crystal, symmetry, theory, G₀W₀ quasiparticle gap opening relative to HSE06 [eV]
Rb₂AgNbSe₄, "Fddd, No. 70", derived from G0W0 from HSE06, 0.72